First-principles data

Formula, System, Functional, Remark, Rigid-layer shear mode frequency [1/cm], Rigid-layer breathing mode frequency [1/cm]
stack of two identically oriented CaI₂ monolayers in the AbC BcA arrangement, "sites lettered from the bottom, anions in capitals", optB86b-vdW, not checked against measurements, 12.0, 24.7
AbC-AbC-stacked parallel MgBr₂ bilayer, "sites lettered from the bottom, anions in capitals", rev-vdW-DF2, not checked against measurements, 15.0, 31.4
"Ga₂SeTe (GaSe structure) bilayer, AbbA CbbC, layers ordered Se-Ga-Ga-Te then Te-Ga-Ga-Se going up", "sites lettered from the bottom, anions in capitals", rev-vdW-DF2, not checked against measurements, 12.4, 21.8
bilayer of HfSSe (Se-Hf-S from the bottom) on HfSSe (S-Hf-Se from the bottom) in AbC BcA stacking, "sites lettered from the bottom, anions in capitals", optB86b-vdW, not checked against measurements, 9.8, 28.0